PET-OMAD-S (machine-learned potential) run on Sc6SiSe3S2 (010) surface (C2/m), 11.2-Å-thick slab finished: surface energy γ = 1.08 J m⁻²
DFT (PBEsol) run on Sn4OF6 (010) surface (P212121), 10.7-Å-thick slab finished: surface energy γ = 0.10 J m⁻²